Computed values

r²SCAN run on LiLa2PtO6 (P21/c, no. 14) finished: N(EF) = 0.35 per eV per atom
r2SCAN+U run on FeGa2GeO6 (C2/c) finished: EFG tensor eigenvalue Vzz for Ge = -7.32 ×10²¹ V/m², EFG asymmetry (Ge) = 0.11, absolute value of the nuclear quadrupole coupling constant of germanium = 34.7 MHz, highest Ge NQR frequency = 5.78 MHz
r²SCAN run on Zr2NiPt (P21/m, no. 11) finished: reflectance at a wavelength of 450 nm = 50 %, reflectance at a wavelength of 550 nm = 52 %, reflectance at a wavelength of 633 nm = 53 %, reflectance at a wavelength of 650 nm = 53 %
r2SCAN+U run on PrMoO4 (C2/c, no. 15) finished: effective mass of holes at 19° to the a-axis = 9.7 mₑ, effective hole mass parallel to b = 16 mₑ, hole effective mass at 19° from the c* axis = 20 mₑ